Computed values

Formula & Symmetry & Method & Result \\
\hline
V5Mn2Zn3 & Pm & r2SCAN & density 6.80 g/cm³; energy above competing phases 51 meV/atom; cohesive energy 3.52 eV/atom; states at Fermi level 0.59 per eV per atom \\
HfMnLaO5 & #62 & r2SCAN+U & density 7.05 g/cm³; energy above competing phases 142 meV/atom \\
Zn2O & Cmc21 & r2SCAN & density 6.29 g/cm³; energy above competing phases 31 meV/atom; cohesive energy 2.99 eV/atom; states at Fermi level 0.10 per eV per atom \\
Bi2Nd & #64 & r2SCAN+rVV10 & density 9.85 g/cm³; states at Fermi level 0.29 per eV per atom \\
In2GeTe4 & #82 & r2SCAN+rVV10 & density 5.33 g/cm³; energy above competing phases 111 meV/atom; cohesive energy 2.98 eV/atom \\
Rh2OS2 & #165 & r2SCAN+rVV10 & density 6.69 g/cm³; energy above competing phases 89 meV/atom; cohesive energy 4.80 eV/atom \\
Fe3Ge & #139 & r2SCAN & density 8.09 g/cm³; energy above competing phases 50 meV/atom; cohesive energy 4.49 eV/atom; states at Fermi level 0.45 per eV per atom \\
Sc2CSe & #166 & r2SCAN & density 4.60 g/cm³; energy above competing phases 7 meV/atom; cohesive energy 5.93 eV/atom; states at Fermi level 0.05 per eV per atom \\
W2LaN3 & #123 & r2SCAN & density 11.13 g/cm³; energy above competing phases 114 meV/atom; cohesive energy 6.61 eV/atom; states at Fermi level 0.36 per eV per atom \\
Pt3NiCoMo2 & #11 & r2SCAN & density 15.05 g/cm³; energy above competing phases 84 meV/atom; cohesive energy 5.57 eV/atom; states at Fermi level 0.68 per eV per atom \\
Ti2Si5 & #2 & r2SCAN & density 3.78 g/cm³; energy above competing phases 59 meV/atom; cohesive energy 5.08 eV/atom; states at Fermi level 0.26 per eV per atom \\
Cu2PbO4 & #88 & r2SCAN+U & density 8.67 g/cm³ \\